crystal  symmetry  system  method  remark  result
Mo2NbO10Ti  P4mm, no. 99  -  PET-OMat-S (machine-learned potential)  -  c44 35.86 GPa; Poisson's ratio (Voigt–Reuss–Hill average) 0.254; longitudinal sound speed in the polycrystalline material 5.223 km/s; vt (polycrystal) 3.000 km/s; θD from elastic constants 406.2 K
AsB2N  R3m, no. 160  on the lattice of B2NP  DFT (PBE)  -  mean density of states in a window of roughly ±0.2 eV centred on EF 0.068 states/eV per atom
Co5Pd  P-6m2, no. 187  -2.4% biaxial strain in the (11-20) plane  DFT (PBE)  doubtful  energy relative to the unstrained structure 14.57 meV per atom
Hg4Zn4S3Te5  P3m1  -  DFT (PBE)  -  theoretical energy gap 0.00 eV